DFT results

HSE06 run on MgHg3S4 [R3m] finished: calculated energy gap = 0.97 eV
HSE06 run on HfNb2P [Cmcm] finished: calculated energy gap = 0.00 eV